Computed values

Formula, Space group, Method, Result, measured
AcS, Fm-3m, r²SCAN+rVV10, crystallographic density Dx 7.68 g/cm³; atomization energy per atom 5.79 eV/atom; DOS at EF 0.527 per eV per atom, -
cesium tin telluride Cs2SnTe4, C2/c, r²SCAN+rVV10, crystallographic density Dx 4.59 g/cm³; atomization energy per atom 2.87 eV/atom, "Cs2SnTe4 (orthorhombic): density = 5.04 g/cm³ (single crystal, calculated from lattice parameters, X-ray)"
yttrium rhodium germanide YRhGe2, Cmcm, r²SCAN, crystallographic density Dx 7.31 g/cm³; E_compound − E_competing phases 56 meV per atom; atomization energy per atom 5.17 eV/atom; DOS at EF 0.38 per eV per atom, -
Li6PbZnGa4F24, P312, r²SCAN+rVV10, crystallographic density Dx 4.74 g/cm³; E_compound − E_competing phases 21 meV per atom; atomization energy per atom 4.23 eV/atom, -